Compound, Case, Method, Remark, Result
a-In2O3, "reaction In-O + NH3 → In-NH2 + H-O of one molecule with one In-O bond, at one representative 2.15 Å In–O bond, attacked In coordinated by 5 O, leaving O by 4 In at 99°, 102° and 107° to that bond", r2SCAN on r2SCAN+rVV10 geometries, the same calculation in r2SCAN+rVV10 missed its lab check on reaction energies; a learned potential made the glass; other bonds change too; the search is unsure in glasses with a metal; the attacked bond doesn't fully break, "net reaction energy E_rxn (reference: molecule in vacuum and empty glass matrix, negative values favorable) 1.87 eV"
HCOOH* dissociation to CHOH* + O* on C2H5/Ru(10-15) with 5.9 C2H5 species/nm², periodic surface cell of 1.35 square nanometres, optB88-vdW//rev-vdW-DF2, "not checked against measurements; the layer rearranges into a higher form than its reference, and a lower one may exist; the layer rearranges into a lower form than its reference; the layer has a lower arrangement that the search missed; the search may have missed a lower arrangement of the layer", reaction energy at infinite separation of the adsorbed species -0.62 eV
splitting of surface-bound AlH(N(CH3)3) into surface-bound AlH and N(CH3)3 fragments on the Al-terminated (10-11) face of Ni2Al3, -, r2SCAN+rVV10//rev-vdW-DF2, this method puts whole depositions too far uphill, reaction energy at infinite separation of the adsorbed species -0.13 eV
the reaction CH2CHCHCH2* → CH2CHCHCH* + H* on Si-terminated hexagonal MoSi2(10-11), -, optB88-vdW//rev-vdW-DF2, not checked against measurements, reaction energy at infinite separation of the adsorbed species -0.14 eV
bare IrO2(110), "etch step *Ir + *OH + HF(g) → *Ir-F + H2O(g) (HF turning OH into H2O; once the site has reacted with 1 HF), 1.20 nm² cell", RPBE//r2SCAN+rVV10, not checked against measurements; a structure isn't fully relaxed; its electronic state is in doubt; other bonds change too, ΔE_r from isolated reactants to desorbed products 1.01 eV
SiH2CH3–H bond-breaking step SiH3CH3* → SiH2CH3* + H* on Ni-terminated δ-Ni2Si(100) (b < a < c) with 5.7 Cl nm⁻² preadsorbed, periodic surface cell of 1.05 square nanometres, optB88-vdW//rev-vdW-DF2, "not checked against measurements; the layer rearranges into a higher form than its reference, and a lower one may exist", reaction energy at infinite separation of the adsorbed species -0.12 eV
InF3 surface with (01-12) orientation, "ligand transfer F* + Ga(CH3)3 → CH3* + GaF(CH3)2, which hands CH3 to a top In atom (originally bonded to 6 F), in-plane supercell area: 1.17 nm2", ωB97M-V//r2SCAN+rVV10, not checked against measurements, "ΔE_r from isolated reactants to desorbed products 0.28 eV; reaction energy with products still adsorbed, relative to the separated reactants -1.23 eV; E_des of the gaseous product 1.50 eV"
reaction vtms* → Si(CH3)2(CHCH2)* + CH3* on Al/Cu-terminated η2-CuAl(001) (axes b < c < a), "vtms: vinyltrimethylsilane, SiC5H12", rev-vdW-DF2, not checked against measurements, reaction energy at infinite separation of the adsorbed species -0.17 eV
"Si0.5Ge0.5(100)-(2×1), with one Cl on each dimer atom", "etch step (*Si)SiCl3 + *Ge-Cl → *Si-*Ge + SiCl4(g), where the two that stay were already bonded before the step (SiCl4 leaving, with a neighbour's Cl; once the site has reacted with 2 Cl2), at the Si that starts bonded to Cl at 2.05, Cl at 2.05, Cl at 2.06 and Si at 2.46 Å, whose 2.46 Å bond breaks, 1.22 nm² cell", HSE06-D3(BJ)//r2SCAN+rVV10 with a ωB97M-V cluster correction, not checked against measurements; includes the strain of a crowded layer; may include the relief of strain in an etched pit; one random arrangement of the alloy, "reaction energy to the adsorbed products, before desorption -0.70 eV"
the reaction cyclo[C(CH2O)CHCHCHCH]* + O* → cyclo[C(CHO)CHCHCHCH]* + OH* on Pt(111), -, optB88-vdW//rev-vdW-DF2, not checked against measurements, reaction energy at infinite separation of the adsorbed species -0.42 eV
a-Y2O3, "reaction Y-O + NH3 → Y-NH2 + H-O of one molecule with one Y-O bond, at one representative 2.21 Å Y–O bond, attacked Y coordinated by 6 O, leaving O by 4 Y at 94°, 106° and 132° to that bond", rev-vdW-DF2 on r2SCAN+rVV10 geometries, the same calculation in r2SCAN+rVV10 missed its lab check on reaction energies; a learned potential made the glass; other bonds change too; the search is unsure in glasses with a metal; the attacked bond doesn't fully break; includes a lasting rearrangement of the glass, "net reaction energy E_rxn (reference: molecule in vacuum and empty glass matrix, negative values favorable) 1.55 eV"
reaction HCOOH* → HCO* + OH* on Rh(111) precovered with 1.3 hfac per nm², "1.57 nm² cell, hfac: hexafluoroacetylacetonate", r2SCAN+rVV10//rev-vdW-DF2, not checked against measurements; the slab's lower magnetic state isn't used, reaction energy at infinite separation of the adsorbed species -0.19 eV
"Si(100)-(2×1), with one F on each dimer atom", "etch step (*Ge)(*Si)(*SiF)SiF + F(g) → (*Si)(*SiF)SiF2 + *Ge• (F• breaking the Si-Ge back bond, from the Si side; Ge in place of one of the site's Si neighbours), 1.18 nm² cell", HSE06-D3(BJ)//r2SCAN+rVV10 with a ωB97M-V cluster correction, not checked against measurements; its electronic state is in doubt, reaction energy referenced to the separated reactants -3.76 eV
hydroxylated m-ZrO2(-111) (4.5 bridging OH nm⁻²), "reaction O-Zr(NMe2)3* → O-ZrH(NMe2)2* + MeN=CH2 (β-hydride elimination; following O-H* + Zr(NMe2)4 → O-Zr(NMe2)3* + HNMe2; the grafted Zr is bonded to two O of the surface), computational cell spanning 1.33 nm^2", rev-vdW-DF2//r2SCAN+rVV10, not checked against measurements, "ΔE_rxn (to separated products) 2.41 eV; reaction energy, separated-product limit, at the best site found 2.08 eV; reaction energy to the adsorbed products, before desorption 1.66 eV; gaseous product desorption energy 0.75 eV"
CH3CH2I* → C2H5* + I* on Ir(111) at an hfac precoverage of 1.9 nm⁻², "1.61 nm² cell, hfac: hexafluoroacetylacetonate", RPBE//rev-vdW-DF2, not checked against measurements, reaction energy at infinite separation of the adsorbed species -1.09 eV
the reaction Si3H8* → SiH3SiHSiH3* + H* on Si-terminated Mo3Si(110) precovered with 7.4 Br per nm², 1.35 nm² cell, rev-vdW-DF2, "not checked against measurements; it may split as it lands; the layer rearranges into a higher form than its reference, and a lower one may exist", reaction energy at infinite separation of the adsorbed species 0.66 eV